formula; space group; case; functional; absorption coefficient at 589 nm [per μm]; limiting solar efficiency of a film 100 nm thick [%]; electronic permittivity by independent particles
delafossite CuFeO2; R-3m; gap: HSE06, wavelength: 589, thickness: 100; r²SCAN+U with independent particles and HSE06's gap; 9.75; 17.4; 6.25